- aqueous oxidation of the Si-H bond of Si(OSiH3)3-H (a cluster model of silicon's native oxide) by H2O2, microsolvated by 3 additional H2O, c(etchant) = 1 mol/L, oxidation in multiple steps: ωB97M-V/SMD//B3LYP-D4 (remark: this method missed its lab check; the change with temperature is unreliable) Gibbs energy barrier at 80 °C (largest rise from the reactants or any minimum reached first) 140.5 kJ/mol, log10 of the Eyring rate per bond in s⁻¹ (80 °C, 1 mol/L of etchant) -7.9
- aqueous cleavage of the B-O bond of B(OH)2-OSi(OH)3 (a cluster model of borosilicate glass) by water (helped by ethylenediamine), associative pathway, 3 additional explicit waters, etchant concentration 1 mol/L: ωB97M-V/SMD//B3LYP-D4 (remark: this method missed its lab check; the change with temperature is unreliable) Gibbs energy barrier at 80 °C (largest rise from the reactants or any minimum reached first) 47.2 kJ/mol, log10 of the Eyring rate per bond in s⁻¹ (80 °C, 1 mol/L of etchant) 5.9